formula & space group & system & functional & V/N [Å^3/atom] \\
\hline
ScCuAl2 & No. 123 & - & HSE06 & 16.5 \\
HgPbO3 & R3c & - & r2SCAN & 14.1 \\
In2C3N6 & No. 12 & uniaxial strain ∥ [100]: -3% & HSE06 & 11.6 \\
LaRu2Si2N & No. 139 & - & HSE12s & 15.7 \\
Zr2Si2SeS & No. 99 & - & PBEsol & 17.4 \\
FeTaO4 & I-4m2 & -1.2% biaxial strain in the (001) plane & r2SCAN+rVV10 & 12.1 \\
Ir2CoNi & No. 12 & uniaxial strain ∥ [100]: +0.75% & r2SCAN & 12.9 \\
Ba2SrZn2 & No. 164 & - & vdW-DF3-opt2 & 36.6 \\